Compound & Symmetry & Case & Theory & Remark & Result \\
\hline
In6Se7 & P21/m & -1.6% uniaxial strain along [010] & DFT (PBEsol) & - & strain energy Es 1.283 meV atom⁻¹; uniaxial tensile stress (negative in compression) -1.009 GPa \\
Pt2InBi & Pmn21 & - & rev-vdW-DF2 & - & calculated band gap 0.00 eV \\
NaLiNbO2 & P3m1 & - & MACE-MPA-0 (machine-learned potential) & - & mean atomic volume 13.3 Å^3/atom \\
HfZrN2 & P-6m2 & - & TPSS & doubtful: it includes the strain energy of another functional's geometry & E_form -1.80 eV/atom \\